Calculated properties

* Ge4H8N2S2 (C2/c): rVV10 (remark: without LO-TO splitting) maximum zone-center phonon frequency (no LO-TO splitting) 2076 1/cm
* Hg3Mg2Te5 (R-3m): PET-OMAD-S (machine-learned potential) (remark: without LO-TO splitting) maximum zone-center phonon frequency (no LO-TO splitting) 191 1/cm
* C4H16Cl4FeN2 (P2_1/c): SevenNet-l3i5+D3(BJ) (machine-learned potential) (remark: without LO-TO splitting) maximum zone-center phonon frequency (no LO-TO splitting) 3197 1/cm
* B4Co2CrMg (Pmmm): PBEsol (remark: without LO-TO splitting) maximum zone-center phonon frequency (no LO-TO splitting) 915 1/cm